We ran GLLB-SC on AlScTa2O8 (P2, No. 3) and found that its mh* (harmonic average over directions) is 2.802 m_e.
When Sr3V2O8 (R-3m) (+2.4% uniaxial strain along [0001], other dimensions held) is calculated with PBEsol (remark: doubtful), the mh* (harmonic average over directions) is 2.095 m_e.
When Al5P3As2 (I-4m2, No. 119) is calculated with mBJ, the mh* (harmonic average over directions) is 0.417 m_e.
We ran PBEsol on Ga5AlP4As2 (P3m1) (+1.6% uniaxial strain along [11-20]) and found that its mh* (harmonic average over directions) is 0.180 m_e, its E_strained − E_unstrained is 1.880 meV per atom and its uniaxial stress σ (positive in tension) is 1.740 GPa.
When In2AlP2Sb (Imm2) (+1% uniaxial strain along [001]) is calculated with r2SCAN, the mh* (harmonic average over directions) is 0.162 m_e, the E_strained − E_unstrained is 0.498 meV per atom and the uniaxial stress σ (positive in tension) is 0.617 GPa.
When β-NaS (+2% equibiaxial strain in (0001)) is calculated with PBE+D3(BJ) (remark: doubtful), the mh* (harmonic average over directions) is 0.969 m_e.
When Mg2PI (R3m) is calculated with PBE+D3(BJ) (remark: doubtful), the mh* (harmonic average over directions) is 0.446 m_e.
We ran PW91 on an isolated sheet of Mo2SeS3 (uniaxial strain of +1.6% parallel to the shortest primitive vector) and found that its mh* (harmonic average over directions) is 0.592 m_e.
When Hf3ZrO8 (Pmm2, No. 25) is calculated with PBE (remark: doubtful), the mh* (harmonic average over directions) is 1.250 m_e.
We ran PBEsol on In2GaScN4 (I-4, No. 82) (+2.4% equibiaxial strain in (100)) (remark: doubtful) and found that its mh* (harmonic average over directions) is 1.671 m_e.
When Cd6HgSeTe6 (Cm, No. 8) is calculated with MS2, the mh* (harmonic average over directions) is 0.149 m_e.
We ran PBE+U on KFeHf2O6 (Amm2, No. 38) and found that its mh* (harmonic average over directions) is 1.790 m_e and its maximum site-projected spin moment is 4.163 μB.